La6RhCo2(11-20) slab [P-31m], 13.9 Å film / HISS / work function Φ: 2.65 eV
Mg6Ir2Ag(11-20) slab [P-3m1], 6.8 Å film / DFT-HSE06 / work function Φ: 3.95 eV
Hf2TiNbN4(11-20) slab [R3m], 6.2 Å film / DFT-r2SCAN / work function Φ: 3.32 eV
Hf5PtZn4(101) slab [P4/mmm], 12.9 Å film / DFT-PBEsol / work function Φ: 4.14 eV
TiNbO4(110) slab [I41md], 4.7 Å film / DFT-PBEsol / work function Φ: 4.22 eV
Ca2Au2Cu [Immm], (100) surface, 8.4 Å film / DFT-r2SCAN / work function Φ: 3.14 eV
BaInGa2Ge(100) slab [C2], 7.2 Å film / HISS+SOC (remark: doubtful) / work function Φ: 3.84 eV
CaPdCd(100) slab [Pnma], 10.8 Å film / DFT-r2SCAN / work function Φ: 3.97 eV
SrPtAs, (11-20)-oriented film, about 11 Å thick (on the ordered crystal's own axes), with Ca for the outermost Sr / DFT-PBEsol / work function Φ: 4.13 eV
VCu2, (101) film, about 10 Å thick ({331} on the underlying cubic axes) / DFT-PBEsol / work function Φ: 4.60 eV
Mn2Ga2Sn [P-3m1], (10-10) surface, 11.3 Å film / SOGGA / work function Φ: 4.20 eV
Ag3Cu2Al3(11-20) slab [P3m1], 7.1 Å film / DFT-r2SCAN / work function Φ: 4.30 eV
Zr3Ir2PdAl3, (10-10) film, about 12 Å thick (on the ordered crystal's own axes) / DFT (LDA) / work function Φ: 3.74 eV
Mg5Y, (101) film, about 13 Å thick ({301} on the underlying tetragonal axes) / DFT-PBEsol / work function Φ: 3.61 eV
VMo2 [C2/m], (001) surface, 4.4 Å film / DFT-PBEsol / work function Φ: 4.60 eV
MgYPt2Si2(11-20) slab [P-3m1], 8.4 Å film / DFT-PBEsol / work function Φ: 4.34 eV
Ge5Si3C2 [Imm2], (100) surface, 7.2 Å film / DFT-HSE06 (remark: doubtful) / work function Φ: 4.62 eV
TiIrGe(001) slab [Pnma], 11.0 Å film / mBEEF / work function Φ: 4.36 eV
MgLa2Al [Fm-3m], (110) surface, 5.4 Å film / r2SCAN+SOC / work function Φ: 2.93 eV
SnSi3CGe3 [R3m], (11-20) surface, 9.6 Å film / DFT-r2SCAN / work function Φ: 4.82 eV
Sc3Ir2Zn [P4/mmm], (110) surface, 6.7 Å film / DFT-HSE06 / work function Φ: 3.85 eV
MgTi2Mo, (110) film, about 9 Å thick (on the ordered crystal's own axes), with Cd for the outermost Mg / MGGAC / work function Φ: 4.50 eV
Ca2Rh(111) slab [Fm-3m], 7.9 Å film / MS0 / work function Φ: 2.53 eV
TaIr5 [Cmmm], (100) surface, 3.9 Å film / HSE12s / work function Φ: 5.11 eV
FeB-type ZrGe(001) slab, 8.1 Å film / DFT-r2SCAN / work function Φ: 3.77 eV
Ni [R-3m], (0001) surface, 12.0 Å film / DFT-HSE06 (remark: doubtful) / work function Φ: 4.09 eV [observed: Ni (phase not stated): work function 5.15 eV (thermionic)]
CaSc4Pd5, (110) film, about 9 Å thick (on the ordered crystal's own axes), with Ba for the outermost Ca / DFT-HSE06 / work function Φ: 3.02 eV
L21 Ni2CuSb(110) slab, 6.3 Å film / DFT-HSE06 / work function Φ: 4.62 eV
Mn3FeNi2 [P4/mmm], (110) surface, 6.0 Å film / HISS (remark: doubtful) / work function Φ: 3.83 eV
NbV2Ga2, (001) film, about 10 Å thick ({110} on the underlying tetragonal axes), with W for the outermost V / DFT (LDA) / work function Φ: 4.59 eV
BaAl2Ge2(101) slab [I4/mmm], 16.1 Å film / EV93 / work function Φ: 3.63 eV
Pu2Pt2In(100) slab [P4/mbm], 7.6 Å film / DFT-PBEsol (remark: not the ground state) / work function Φ: 3.16 eV